## freestanding (010)-oriented monoclinic Hf<sub>0.5</sub>Zr<sub>0.5</sub>O<sub>2</sub> (P21/c) thin film with a thickness of 6 cation layers, ordering: alternating Hf/Zr planes, surface substitution: O → NH, 2 per face per cell, cell area: 27 Å²
r2SCAN+rVV10 results
remark: not checked against measurements
average bond length d<sub>avg</sub> in cation layer 1 from the surface (mean of both sides of the slab): 2.116 Å
average bond length d<sub>avg</sub> in cation layer 2 from the surface (mean of both sides of the slab): 2.151 Å
average bond length d<sub>avg</sub> in cation layer 3 from the surface (mean of both sides of the slab): 2.129 Å

## free-standing (111) slab of cubic (Fm-3m) ZrO<sub>2</sub> with 2 cation layers, unpassivated, symmetry enforced
r2SCAN+rVV10 results
remark: not checked against measurements; keeps its phase only while its symmetry is held
average bond length d<sub>avg</sub> in cation layer 1 from the surface (mean of both sides of the slab): 2.190 Å

## unsupported 6-cation-layer (111) slab cleaved from ferroelectric o-HfO<sub>2</sub> (Pca21), 1×2 slab, polar c axis, OH⁻ and H⁺ adsorbed on the positive and negative faces respectively, 2 of each per 90 Å² cell
r2SCAN+rVV10 results
remark: not checked against measurements
mean cation–anion bond length in cation layer 1 (numbered from the positively polarized face): 2.138 Å
mean cation–anion bond length in cation layer 2 (numbered from the positively polarized face): 2.131 Å
mean cation–anion bond length in cation layer 3 (numbered from the positively polarized face): 2.132 Å
mean cation–anion bond length in cation layer 4 (numbered from the positively polarized face): 2.131 Å
mean cation–anion bond length in cation layer 5 (numbered from the positively polarized face): 2.130 Å
mean cation–anion bond length in cation layer 6 (numbered from the positively polarized face): 2.110 Å